Calculated properties

indium gold antimonide In2AuSb3 (space group Cm, monoclinic), P1-ordered / RPBE (remark: doubtful: it includes the strain energy of another functional's geometry) / E_form 0.07 eV per atom
scandium bismuth oxide ScBiO3 (space group R32, rhombohedral) / SevenNet-l3i5 (machine-learned potential) / E_form -2.29 eV per atom
ZrMoSe2Te2 (space group P3m1, trigonal) / PET-OMat-S (machine-learned potential) (remark: doubtful: it includes the strain energy of another functional's geometry) / E_form -0.66 eV per atom
AlB4As5 (space group R3m, rhombohedral) / DFT-PBE (remark: doubtful: it includes the strain energy of another functional's geometry) / E_form 0.05 eV per atom
KLaMoO4 (space group I4mm) / DFT-PBEsol (remark: doubtful: it includes the strain energy of another functional's geometry) / E_form -2.41 eV per atom
Cd5Zn3S8 (space group Cm) / DFT-PBE / E_form -0.68 eV per atom
Sn3C2Ge (space group P3m1, trigonal) / PET-OMAD-S (machine-learned potential) / E_form 0.66 eV per atom
Y-Pd-Ga-Bi compound Y4Pd4GaBi (space group P4/m, tetragonal) / PET-OMAD-S (machine-learned potential) / E_form -0.89 eV per atom
GeSnI4, free-standing 2D crystal / MACE-MPA-0 (machine-learned potential) / E_form -0.59 eV per atom
manganese palladium copper oxide Mn2PdCu3O6 (space group C2, monoclinic) / PBE+U / E_form -1.24 eV per atom
HgZnNCl (space group P3m1, trigonal) / PET-OMat-S+D3(BJ) (machine-learned potential) / E_form 0.06 eV per atom
Rb2FeSe2O6 (space group R-3m, rhombohedral) / PBE+U / E_form -1.66 eV per atom
HfZrO4 (space group P-4m2) / DFT-PBE / E_form -3.45 eV per atom
silver gold iodide Ag2AuI3 (space group P-3m1, trigonal) / DFT-PBEsol / E_form -0.17 eV per atom
zinc-blende ZnO / SevenNet-l3i5 (machine-learned potential) / E_form -1.43 eV per atom; vs expt.: ZnO (zincite, P63mc): formation enthalpy -348.28 kJ/mol (298 K)
WHf2SiO8 (space group Imm2, orthorhombic) / DFT-PBEsol / E_form -2.85 eV per atom
tantalum niobium nitride TaNbN2 (space group P3m1, trigonal) / DFT-r2SCAN / E_form -0.90 eV per atom
scandium copper indium oxide ScCu2InO4 (space group P2/m, monoclinic) / DFT-PBE / E_form -1.74 eV per atom
NbBGe2 (space group R3m) / WC (remark: doubtful: it includes the strain energy of another functional's geometry) / E_form 0.12 eV per atom
HgSiO3 (space group R32, rhombohedral) / DFT-PBE / E_form -1.36 eV per atom
Sn4C3Ge (space group P-4m2, tetragonal) / PET-OMAD-S (machine-learned potential) / E_form 0.69 eV per atom
La-Ag-Zn-Ga compound La2Ag4ZnGa (space group R-3m, rhombohedral) / PET-MAD-S 1.6 (machine-learned potential) / E_form -0.24 eV per atom
cadmium manganese telluride CdMnTe2 (space group R3m, rhombohedral) / PET-OMat-S (machine-learned potential) (remark: not the ground state) / E_form -0.28 eV per atom
KLaSTe (space group R3m, rhombohedral) / DFT (LDA) / E_form -1.72 eV per atom